Calculated properties

- MgVN2 [R-3m]: r2SCAN E_f -1.17 eV per atom
- ZrVNb6 [Amm2]: PBEsol near-Fermi-level density of states (DOS, window half-width ≈ 0.4 eV) 1.493 states/eV per atom
- Cd3Hg2Se2Te3 [Cm]: r2SCAN calculated direct gap Eg,dir 0.299 eV
- Fe2Pt [Fd-3m], neutral vacant Fe site, calculated in a cell of 24 atoms: PBEsol+DMFT maximum PM-phase persistent d-shell moment 2.386 Bohr magnetons, largest instantaneous d-electron local moment 2.694 Bohr magnetons